Simulation summary

Zn_{La} in A-type lanthanum sesquioxide (net charge -2, electron spin 1/2, roughly Cs local symmetry) was studied in DD-PBE0 on HSE06 geometries (remark: this charge is never the stable one), where its net spin on all the La atoms equals 0.15 electrons, its net spin on all the O atoms equals 0.37 electrons and its net spin on all the Zn atoms equals 0.47 electrons.
Within r²SCAN+rVV10 on r²SCAN geometries, the recoil ejection of HfF from the surface of initially bare amorphous HfO2, with O replaced by 2 F at 10.0 per nm² (kick along the outward surface normal applied to HfF as a unit, bridging ligands included, 5 Hf-O, 2 Hf-F and 1 F-Hf surface bonds, Hf 3.97 Å beneath the topmost atom, 1.19 nm² supercell, T = 0 K) (remark: not checked against measurements; a learned potential made the glass) is found to have a frozen-atom removal energy (to take neutral HfF far away with every atom frozen) of 21.21 eV.
An O atom (bonded to 1 Ga and 3 Zn; 3.04 Å from the defect) at interstitial H (charge +1; as a hydroxyl; nearest metals Ga at 2.5 Å, Zn at 2.6 Å, Ga at 2.7 Å, In at 2.7 Å and In at 2.8 Å) in In-Ga-Zn oxide (amorphous, 1:1:2 metal atomic ratio) was studied in LAK on r²SCAN geometries (remark: such values missed their lab check; a learned potential made the glass; includes a lasting rearrangement of the glass; the sign means little, as η is near 1), where its quadrupole coupling C_Q of ¹⁷O equals 3.20 MHz.
Within DFT-r2SCAN, a Ga atom (bonded to 4 O; 2.33 Å from the defect) at interstitial H (charge -1; as a hydroxyl; nearest metals Ga at 2.3 Å, Zn at 2.6 Å, Ga at 2.6 Å, In at 2.8 Å and Zn at 2.9 Å) in In-Ga-Zn oxide (amorphous, 1:4:1 metal atomic ratio) (remark: not checked against measurements; a learned potential made the glass; metals trap two of the electrons, and in HSE06 such forms are almost never as stable as charge +1; includes a lasting rearrangement of the glass; without the cell's charged background, about 0.2 eV higher per unit of positive charge; with the core hole its sign may differ) is found to have an initial-state Ga 1s binding-energy shift (relative to its element's mean in the defect-free film) of 0.53 eV and an initial-state Ga 1s binding-energy shift (relative to the same atom without the defect) of 0.21 eV.
The reaction O-InMe2* + N2O → O-InMe(OMe)* + N2 (oxidant's insertion; following O-H* + InMe3 → O-InMe2* + CH4; the grafted In is bonded to one O and one OH of the surface) on hydroxylated bixbyite In2O3(111) with 3.4 bridging OH nm⁻² (slab area 1.78 nm² per cell) was studied in rev-vdW-DF2//r²SCAN+rVV10 (remark: not checked against measurements), where its activation barrier (from the adsorbed state) equals 1.88 eV, its transition-state energy (relative to the separated reactants) equals 1.60 eV, its reverse barrier (from the adsorbed products) equals 4.16 eV and its overall barrier (largest rise from any state to a later one, desorption included) equals 1.88 eV.
S bound to the Mo vacancy in Mo3Si (trimolybdenum silicide) (#223) (S neighboring 6 Mo and 3 Si, vacancy creation included, reference states: S2(g) for added S, elemental molybdenum for removed Mo) was studied in r²SCAN+rVV10 on rescaled r²SCAN geometries (remark: not checked against measurements), where its solution energy (without zero-point energy) equals 1.37 eV and its solution energy (with zero-point energy from r2SCAN) equals 1.40 eV.
Within binary-encounter-Bethe (BEB) theory on G0W0 levels//ωB97X-D3(BJ), gaseous SnH2(tBu) (name: (tert-butyl)dihydridotin) (remark: not checked against measurements) is found to have a total electron-impact ionization cross section at 50 eV of 16.8 Å², a total electron-impact ionization cross section at 70 eV of 17.2 Å², a total electron-impact ionization cross section at 100 eV of 16.3 Å², a total electron-impact ionization cross section at 200 eV of 12.4 Å², a total electron-impact ionization cross section at 500 eV of 7.02 Å² and a total electron-impact ionization cross section at 1000 eV of 4.20 Å².
Within DFT-r2SCAN, substitutional Ru_Al at the coincidence boundary between NiAl (110) and N-terminated wz-AlN (000-1) (on the most open Al position, 1 solute per 0.93 nm², 8:11 surface-cell ratio, 12.4° in-plane rotation, AlN under 3.7% and -2.7% strain) (remark: not checked against measurements; an idealized interface, with no sites tried inside the AlN) is found to have a segregation energy from a substitutional site in bulk NiAl (negative if bound) of 0.78 eV.
Within RPBE//r²SCAN+rVV10, the reaction Sn* + 4 F* + 3 Htfac(g) → Sn vacancy + SnF(tfac)3(g) + 3 HF(g) (tfac = trifluoroacetylacetonate) at a top Sn atom (originally bonded to 6 F) on SnF4(001) surface (1.65 nm^2 surface supercell) (remark: r2SCAN+rVV10 missed its lab check on which materials etch) is found to have an overall reaction energy per atom removed of 2.37 eV.
A C atom (bonded to 2 H, C and Si) of intact adsorbed Si(nPr)(OMe)3 on bare (110)-oriented molybdenum surface (surface coverage 0.65 nm⁻²) was studied in PBEsol ΔSCF on r²SCAN+rVV10 geometries (remark: not checked against measurements; at best metastable, as a reacted form is lower; the hole is probably overscreened in this small cell; a charge-transfer final state, so the main line may lie higher), where its core-level C 1s binding-energy shift (relative to C bonded to 2 H, C and Si in gaseous Si(nPr)(OMe)3, after adding the adsorbate-free surface's work function) equals 0.77 eV.
Within DFT-r2SCAN, In_{Al} in Ni2Al3 (#164) (lowest-energy inequivalent site, rich limits bounded by the elemental phases or spontaneous vacancy formation, competing compounds not considered) (remark: not checked against measurements) is found to have a solution energy (Ni-rich, In from bulk In) of -0.08 eV and a solution energy (Al-rich, In from bulk In) of 0.99 eV.
Si2H6 adsorbed on a Ru(0001) slab already carrying 3.1 Me-amd per nm² (1.59 nm² cell, Me-amd: N,N'-dimethylacetamidinate) was studied in rev-vdW-DF2 (remark: an adsorbed state may be short-lived; only a state on top of the layer, and a chemisorbed one may have been missed; it may split as it lands), where its longest Si-H bond length within the adsorbate equals 1.50 Å and its Si-Si bond length within the adsorbate equals 2.34 Å.
Within RPBE, Ru substituting for Ni at the coincidence interface of NiAl(110) with Ru(0001) (one solute atom per 0.93 nm², with Ru strained -0.2% and -2.2% to fit a 8:15 surface-cell match at 30° rotation) (remark: the same calculation in r2SCAN missed its lab check; an idealized interface, with no sites tried inside the Ru; the conductor would break within itself first) is found to have a Rice-Wang change in the work of separation per solute atom (negative if embrittling) (solute on the NiAl fracture surface) of 0.17 eV.
Within DFT-r2SCAN, Y/H co-substituted polar orthorhombic Hf0.5Zr0.5O2, Y at 6.25% of the cation sublattice and H at 3.12% of the anion sublattice (unstressed, one Hf15Zr15Y2O62H2 SQS, uniform polarization inversion, SA-type oxygen displacement across the cation planes, Pbcm structure on the path) (remark: the same calculation in r2SCAN+rVV10 missed its lab check; real films switch at far lower fields) is found to have an intrinsic coercive field from the path's steepest slope (forward) of 15.7 MV/cm and an intrinsic coercive field from the path's steepest slope (backward) of 15.5 MV/cm.
the gas-phase protolysis Mo((CH3)3CN)2(N(CH3)2)2 + HI → Mo((CH3)3CN)2(N(CH3)2)I + HN(CH3)2 was studied in ωB97X-D3(BJ), where its reaction entropy at 298 K and 1 bar equals 17.2 J/(mol K) and its zero-point contribution to the reaction enthalpy equals 18.0 kJ/mol.
Within r²SCAN ΔSCF on r²SCAN+rVV10 geometries, an N atom (bonded to 2 C and Ti, and to Si of the surface) of intact adsorbed Ti(NMe2)4 on Si(100)-(2×1), with one F on each dimer atom (coverage 0.85 per nm²) (remark: not checked against measurements; partly dissociated, with a bond stretched by over 18%; at best metastable, as a reacted form is lower) is found to have a core-level N 1s binding-energy shift (relative to N bonded to 2 C and Ti in gaseous Ti(NMe2)4) of 2.09 eV, an initial-state part of the N 1s shift (relative to N bonded to 2 C and Ti in gaseous Ti(NMe2)4) of 3.47 eV and a final-state (screening) part of the N 1s shift (relative to N bonded to 2 C and Ti in gaseous Ti(NMe2)4) of -1.38 eV.
Within r²SCAN ΔSCF on r²SCAN+rVV10 geometries, a surface O atom (bonded to 3 Zr, and to Hf of the adsorbate; 0.9 Å below the adsorbate-free surface's top heavy atom) beside intact adsorbed HfF4 on hydroxylated monoclinic ZrO2(-111), with 4.5 bridging OH per nm² (coverage 0.75 per nm²) (remark: its lab check passed, but had no case like this; a bond of the surface opens) is found to have a core-level O 1s binding energy (from the vacuum level of the adsorbate-free surface, calibrated to one measured line) of 534.85 eV, a core-level O 1s binding-energy shift (relative to the substrate's own line) of 0.19 eV, an initial-state part of the O 1s shift (relative to the substrate's own line) of 0.01 eV and a final-state (screening) part of the O 1s shift (relative to the substrate's own line) of 0.18 eV.
gaseous CHF2CH2 (name: 2,2-difluoroethyl radical) was studied in binary-encounter-Bethe (BEB) theory on G0W0 levels//ωB97X-D3(BJ) (remark: this method missed its lab check), where its peak total electron-impact ionization cross section equals 6.95 Å².
Within RPBE on r²SCAN geometries, Re on Ta's site in amorphous Ru50Ta50 (mean over sites) (remark: not checked against measurements; a learned potential made the glass; only 1 site gave a value; sites were chosen for an easy hop of the host's atom) is found to have a barrier to hop into a neighbouring Ta vacancy of 1.20 eV.
Within r²SCAN with half a core hole, a hydroxyl's O at interstitial H (charge +1) in a-InZnO (In:Zn = 1:2) (remark: such values missed their lab check; a learned potential made the glass; some sites aren't minima in HSE06; some sites include a lasting rearrangement of the glass) is found to have an onset of the O K-edge absorption (where the cross-section reaches 0.25 Mb, with 1 eV broadening, calibrated to ZnO's measured peak, mean over the 9 sites where it's bonded to 1 In and 2 Zn) of 533.53 eV, an onset of the O K-edge absorption (where the cross-section reaches 0.25 Mb, with 1 eV broadening, calibrated to ZnO's measured peak, mean over the 6 sites where it's bonded to 3 Zn) of 533.75 eV, a centroid of the O K-edge absorption (over 528 to 548 eV, with 1 eV broadening, calibrated to ZnO's measured peak, mean over 27 sites) of 540.07 eV, a centroid of the O K-edge absorption (over 528 to 548 eV, with 1 eV broadening, calibrated to ZnO's measured peak, lowest of 27 sites) of 539.60 eV, a centroid of the O K-edge absorption (over 528 to 548 eV, with 1 eV broadening, calibrated to ZnO's measured peak, highest of 27 sites) of 540.61 eV and a scatter (1σ) of the centroid of the O K-edge absorption (over 27 sites) of 0.27 eV.
Substitutional Sc on the Si site at the Si-core 90° Shockley partial in SiC (carborundum) (#216) (Burgers vector 1/6⟨112⟩, line along ⟨110⟩, glide plane (111), core structure: glide set, with the double-period reconstruction, one defect per 12.3 Å of line) was studied in DFT-r2SCAN (remark: this method missed its lab check in Si), where its binding energy to the dislocation (positive if they attract, Fermi level 0.52 eV above the valence band) equals 3.02 eV and its binding energy to the dislocation (positive if they attract, Fermi level 1.72 eV above the valence band) equals 1.46 eV.
Within PBEsol ΔSCF on r²SCAN+rVV10 geometries, a surface Ta atom (bonded to 5 N, and to Cl of the adsorbate; 0.6 Å below the adsorbate-free surface's top heavy atom) beside the adsorbed product of the step MoO2Cl2 → MoO2Cl* + Cl* on bare cubic TaN(100), distorted (coverage 0.65 per nm²) (remark: its lab check passed, but had no case like this; the thin slab distorts; the surface is metastable, as it has a lower form; the program warned about the relaxation's electronic state; the slab is probably too thin, so it may be 0.4 eV off; its calibration, in a metal, may not carry over; the product may have lower forms) is found to have a core-level Ta 4f7/2 binding energy (from the Fermi level, calibrated to one measured line) of 23.96 eV.
Within DFT-r2SCAN, a Ga atom (bonded to 4 O at 1.82 to 1.85 Å) in a-GaZnO (Ga:Zn = 1:5) (defect-free, melt-quenched sample 3) (remark: such values missed their lab check; a learned potential made the glass) is found to have a quadrupole coupling C_Q of ⁷¹Ga of -7.5 MHz and a field-gradient asymmetry η of 0.56.
The (Ga_{Si}–Li_{i}) defect complex in alpha-quartz silicon(IV) oxide (#154) (charge +1, spin 1/2, about C1 symmetry, nucleus: Li with 4 O at 1.93 to 2.00 Å, 1 Si at 2.59 Å and 1 Ga at 2.63 Å, part of the defect, 3.97 Å from the atom with the most spin) was studied in DFT-HSE06 (remark: HSE06, which gave the structure, may spread the hole too far), where its principal ⁷Li hyperfine value (smallest in size) equals -0.53 MHz, its principal ⁷Li hyperfine value (middle in size) equals 0.58 MHz and its principal ⁷Li hyperfine value (largest in size) equals -0.72 MHz.
Within r²SCAN+rVV10, a surface O atom (bonded to 3 Al, and to Si of the adsorbate; level with the adsorbate-free surface's top heavy atom; one of 3 alike) beside reacted SiCl2 (split into Si (on O) and 2 × Cl (on Al)) on bare, unpassivated (0001) surface of the α polymorph of Al2O3 (surface coverage 0.73 nm⁻²) (remark: other products may be lower) is found to have a shortest bond length O-Al of 1.88 Å, a longest bond length O-Al of 2.13 Å and a bond length O-Si (to the adsorbate) of 1.81 Å.
Within HSE06 on r²SCAN geometries, an O atom (bonded to 1 Ga and 2 Zn; 2.84 Å from the defect) at an O vacancy holding one H (charge +1; as H on metal; the missing O was bonded to 1 Ga and 3 Zn; nearest metals Zn at 1.7 Å, Zn at 2.3 Å, Zn at 2.5 Å, Zn at 2.6 Å and Ga at 3.3 Å) in a-GaZnO (Ga:Zn = 1:2) (remark: such values missed their lab check; a learned potential made the glass; includes a lasting rearrangement of the glass) is found to have a quadrupole coupling C_Q of ¹⁷O of 5.78 MHz.
one Ag atom adsorbed on the W(110) slab with an applied equibiaxial tensile strain of 1.5% was studied in transition-state theory on r²SCAN+rVV10 (remark: not checked against measurements; the prefactor is assumed, and may be tenfold off), where its rate per path of hopping in the easiest direction (25 °C) equals 1.1e+09 s⁻¹, its rate per path of hopping in the easiest direction (100 °C) equals 8.1e+09 s⁻¹, its rate per path of hopping in the easiest direction (250 °C) equals 8.1e+10 s⁻¹ and its rate per path of hopping in the easiest direction (400 °C) equals 3.1e+11 s⁻¹.
the vapor-phase ligand metathesis of RhCl3 with SiH2I2 giving RhCl2I and SiH2ClI was studied in ωB97M-V//ωB97X-D3(BJ), where its Eckart tunneling factor at the highest transition state (100 °C, singlet path) equals 1, its Eckart tunneling factor at the highest transition state (200 °C, singlet path) equals 1, its Eckart tunneling factor at the highest transition state (300 °C, singlet path) equals 1 and its Eckart tunneling factor at the highest transition state (400 °C, singlet path) equals 1.
Ir_{Al} in w-aluminium nitride (overall spin moment 2 μB when the defect charge is 0, 3 μB when it is -1) was studied in HISS (remark: such barriers missed their lab check, and real ones can be far lower), where its classical capture barrier from the configuration-coordinate curves (electron capture at charge 0) equals 0.84 eV, its Marcus capture barrier (electron capture at charge 0) equals 0.97 eV and its Marcus capture barrier (hole capture at charge -1) equals 1.51 eV.
P_{i} in TiSi2 (titanium disilicide) (#70) (P at its most stable position, relative to P2 gas) was studied in PBEsol on rescaled r²SCAN geometries (remark: not checked against measurements; the lowest interstitial has a host atom off its site, which may take a high barrier to reach; in the undisturbed crystal it would dissolve less, bind to vacancies more strongly and perhaps move faster), where its solution energy (without zero-point energy) equals 0.90 eV and its solution energy (with zero-point energy from r2SCAN) equals 0.93 eV.
Within harmonic transition-state theory on rev-vdW-DF2, the reaction TiCpCl3* → Ti(cyclo[CCHCHCHCH])Cl3* + H* on Al-terminated Al3Ti(110) precovered with 7.1 CH3 per nm² (1.4 nm² cell) (remark: this method missed its lab check on clean surfaces' barriers; an adsorbed state may be short-lived; the layer has a lower arrangement that the search missed; the search may have missed a lower arrangement of the layer; the layer is metastable; may be too fast, as any rise to the separated fragments isn't counted) is found to have a log10 of the forward rate constant in s⁻¹ (200 °C) of -7.9, a log10 of the forward rate constant in s⁻¹ (300 °C) of -4.3 and a log10 of the forward rate constant in s⁻¹ (400 °C) of -1.8.
Within HSE06 on r²SCAN geometries, a Zn atom (bonded to 4 O; 3.86 Å from the defect) at interstitial H (charge -1; as a hydroxyl; nearest metals Zn at 2.5 Å, Zn at 2.6 Å, Zn at 2.6 Å, Zn at 2.7 Å and In at 2.7 Å) in a-InZnO (In:Zn = 1:5) (remark: such values missed their lab check; a learned potential made the glass; it may ionize in a larger cell; metals trap two of the electrons, and in HSE06 such forms are almost never as stable as charge +1; includes a lasting rearrangement of the glass) is found to have a quadrupole coupling C_Q of ⁶⁷Zn of -8.2 MHz.